r2SCAN+rVV10 run on double perovskite strontium cobalt tungstate(100) surface [No. 87], film thickness 8.3 Å (remark: not the ground state) finished: surface energy per unit area = 1.5 J m-2